C7H7ClO4 (space group P-1) (pressurized to 1 GPa) was studied in LDA (remark: doubtful), where its effective mass of electrons equals 6.52 mₑ.
Hf3S5Se (space group Cm) was studied in HLE17 (remark: doubtful), where its effective mass of electrons equals 0.69 mₑ.
Sc2NaRbS4 (space group P-6m2) was studied in r²SCAN, where its effective mass of electrons equals 0.70 mₑ.
C4H7BrINTe2 (space group Cc) (-1% axial strain in the [001] direction) was studied in PBEsol, where its effective mass of electrons equals 1.89 mₑ.
Within HSE06, Al2GaAs3 (space group P3m1) is found to have an effective mass of electrons of 0.33 mₑ.
S (space group C2/c) (pressurized to 4 GPa) was studied in rev-vdW-DF2, where its effective mass of electrons equals 0.69 mₑ.
MoMgN2 (space group P63/mmc) (+1% axial strain in the [11-20] direction) was studied in r²SCAN, where its effective mass of electrons equals 0.60 mₑ.
Within r²SCAN, TiAg2S2Te (space group Cmc21) is found to have an effective mass of electrons of 1.22 mₑ.
InLaSrO4 (space group I4mm) was studied in PBEsol, where its effective mass of electrons equals 0.73 mₑ.
Within r²SCAN, Zn5CdS4Te2 (space group R3) is found to have an effective mass of electrons of 0.18 mₑ.
Cu2KRb3As2 (space group Pm) (same cell size and shape as Rb3KCu2P2) was studied in BEEF-vdW, where its effective mass of electrons equals 0.28 mₑ.
Tl2S5 (space group C2/m) was studied in PBEsol (remark: doubtful: the gap is so narrow that the bands may be inverted), where its effective mass of electrons equals 0.25 mₑ.